Computed values

| formula | case | functional | remark | result |
|---|---|---|---|---|
| N at the Si site with added H near the SiO2/Si(001) interface, interface structure 3 | 3.9 angstroms inside the silicon from interface 1 | HSE06 | one site in one model; not checked against measurements | energy released on binding a free H atom, with the defect in charge state 0 both before and after 3.26 eV; binding energy Eb with respect to a free H atom (EF at the Si VBM, Eb > 0 if bound) 3.26 eV; H detachment energy to a free atom (electron chemical potential at Si midgap, positive if bound) 3.26 eV; hydrogen binding energy referenced to the free atom for a Fermi level at the silicon conduction band edge (positive when bound) 2.81 eV |
| C on Ga's site with added H near the interface of Al2O3 on GaN(0001) | 3.3 Å into the GaN from interface 1, the Ga face, (0001), of GaN against Al2O3 | HSE06 | one site in one model; the passivant doesn't stay bonded at the defect; not checked against measurements | energy released on binding a free H atom, with the defect in charge state +2 both before and after 4.43 eV; energy released on binding a free H atom, with the defect in charge state +1 both before and after 2.65 eV; Eb vs. free H atom (EF = Ev + Eg/2 in GaN, > 0 if bound) 3.25 eV |
| C dangling bond (backed by three Si, a C adatom over a second-layer C) with added H near the interface of nitrided SiO2 on the polar faces of 4H-SiC | 0.4 Å from interface 1 on the nitrided amorphous SiO2 side, Si face (0001) of 4H-SiC | r2SCAN | one site in one model; a lower structure may be missing; the defect moves or rebonds away from this site; the same calculation in HSE06 missed its lab check | energy released on binding a free H atom, with the defect in charge state +1 both before and after 2.14 eV |
| an As vacancy with added H near the interface of Al2O3 on As-terminated In0.5Ga0.5As(001) | 1.1 Å into the In0.5Ga0.5As from interface 1, the upper As-terminated (001) face of In0.5Ga0.5As against Al2O3 | HSE06 | one site in one model; not checked against measurements | energy released on binding a free H atom, with the defect in charge state +2 both before and after 3.31 eV; energy released on binding a free H atom, with the defect in charge state +1 both before and after 2.32 eV; H binding energy Eb (free-atom reference, EF at the In0.5Ga0.5As VBM, positive = bound) 2.77 eV; Eb vs. free H atom (EF = Ev + Eg/2 in In0.5Ga0.5As, > 0 if bound) 2.84 eV; energy cost of removing the bound H as a free atom with EF at the conduction band edge of In0.5Ga0.5As 2.58 eV |
| an O dangling bond (backed by one Ge) with added H near the interface of GeO2 on Ge(001) | 5.0 Å into the amorphous GeO2 from interface 2 | HISS | one site in one model; a lower structure may be missing; not checked against measurements | energy released on binding a free H atom, with the defect in charge state 0 both before and after 5.45 eV; binding energy Eb with respect to a free H atom (EF at the Ge VBM, Eb > 0 if bound) 5.45 eV; H detachment energy to a free atom (electron chemical potential at Ge midgap, positive if bound) 5.20 eV; hydrogen binding energy referenced to the free atom for a Fermi level at the germanium conduction band edge (positive when bound) 4.74 eV |
| an O vacancy with added H near the interface of SiO2 on the polar faces of GaN | 2.5 Å into the amorphous SiO2 from interface 1, the Ga face, (0001), of GaN against SiO2 | r2SCAN | one site in one model; the defect moves or rebonds away from this site; the passivant doesn't stay bonded at the defect; not checked against measurements | H binding energy Eb (free-atom reference, EF at the GaN VBM, positive = bound) 4.00 eV |
| interfacial N dangling bond backed by three Ga, with H added, in Si3N4/GaN(1-100) | distance from interface 1 into the GaN: 0.8 Å | HSE06 | one site in one model; the carrier is trapped on other atoms nearby; a lower structure may be missing; not checked against measurements | energy released on binding a free H atom, with the defect in charge state 0 both before and after 4.77 eV |
| N substituting for O, with H added, near the a-SiO2/a-InGaZnO4 interface | 1.3 Å into the a-InGaZnO4 from interface 1 | HSE06 | one site in one model; not checked against measurements | energy released on binding a free H atom, with the defect in charge state 0 both before and after 4.68 eV; binding energy Eb referenced to an isolated H atom, positive for a bound state, for the Fermi level at the conduction band minimum of amorphous InGaZnO4 4.21 eV |
| an N vacancy with added H near the interface of HfO2 on GaN(0001) | 1.5 Å into the GaN from interface 1, the Ga face, (0001), of GaN against HfO2 | HISS | one site in one model; the defect moves or rebonds away from this site; includes a wider rearrangement of the stack; its depth differs with its charge; not checked against measurements | energy cost of removing the bound H as a free atom with EF at the conduction band edge of GaN 1.97 eV |
| O vacancy with added H near the interface of orthorhombic Hf0.5Zr0.5O2(100) on amorphous SiO2 | d = 3.0 Å from interface 1, in the o-Hf0.5Zr0.5O2 region | HSE06 | one site in one model; a nearby site is lower; a lower state of another sort isn't counted; the passivant doesn't stay bonded at the defect; its depth differs with its charge; not checked against measurements | binding energy (positive if bound) relative to a free H atom (Fermi level at the VBM of orthorhombic Hf0.5Zr0.5O2) 5.41 eV; binding energy (positive if bound) relative to a free H atom (Fermi level at mid-gap of orthorhombic Hf0.5Zr0.5O2) 2.63 eV |
| N substituting for O, with H added, near the a-Al2O3/a-InGa3Zn2O8 interface | 6.3 Å into the a-InGa3Zn2O8 from interface 1 | HISS | one site in one model; includes a wider rearrangement of the stack; its depth differs with its charge; not checked against measurements | energy released on binding a free H atom, with the defect in charge state +2 both before and after 3.79 eV |
| W on Ga's site with added H near the interface of amorphous SiO2 on β-Ga2O3(-201) | 2.6 Å into β-Ga2O3 from interface 1 | HISS | one site in one model; includes a wider rearrangement of the stack; its depth differs with its charge; not checked against measurements | energy released on binding a free H atom, with the defect in charge state +1 both before and after 1.72 eV |
| V_Si–H complex near the interface of Si2N2O on Si(001) | 3.5 angstroms inside the silicon from interface 1 | r2SCAN | one site in one model; a broken-symmetry spin state; not checked against measurements | energy released on binding a free H atom, with the defect in charge state +1 both before and after 3.29 eV; energy released on binding a free H atom, with the defect in charge state 0 both before and after 3.28 eV; binding energy Eb with respect to a free H atom (EF at the Si VBM, Eb > 0 if bound) 3.28 eV; H detachment energy to a free atom (electron chemical potential at Si midgap, positive if bound) 3.28 eV |
| B on Si's site with added H near the interface of pseudomorphic Si0.75Ge0.25 on Si(001) | 0.7 angstroms inside the silicon from interface 1 | HSE06 | one site in one model; not checked against measurements | H binding energy Eb (free-atom reference, EF at the Si0.75Ge0.25 VBM, positive = bound) 2.02 eV; Eb vs. free H atom (EF = Ev + Eg/2 in Si0.75Ge0.25, > 0 if bound) 1.56 eV; energy cost of removing the bound H as a free atom with EF at the conduction band edge of Si0.75Ge0.25 1.10 eV |
| N on O's site with added H near the interface of amorphous HfO2 on amorphous InGa3Zn2O8 | 0.6 Å into the amorphous InGa3Zn2O8 from interface 1 | HSE06 | one site in one model; not checked against measurements | energy released on binding a free H atom, with the defect in charge state 0 both before and after 4.57 eV; binding energy Eb referenced to an isolated H atom, positive for a bound state, for the Fermi level at the conduction band minimum of amorphous InGa3Zn2O8 4.12 eV |
| an O vacancy with added H near the interface of amorphous La2O3 on amorphous SiO2 | 6.1 Å into the amorphous La2O3 from interface 1 | HISS | one site in one model; includes a wider rearrangement of the stack; not checked against measurements | energy released on binding a free H atom, with the defect in charge state +1 both before and after 3.44 eV; binding energy Eb referenced to an isolated H atom, positive for a bound state, for the Fermi level at the conduction band minimum of amorphous La2O3 1.63 eV |